Calculated properties

compound & space group & case & theory & density of states within about 0.4 eV of the Fermi level [states/eV per atom] \\
\hline
HfNbCSn & #164 & - & TPSS & 0.386 \\
Ba5TaN4F2 & Amm2 & neutral N interstitial, 36-atom cell & r2SCAN & 0.000 \\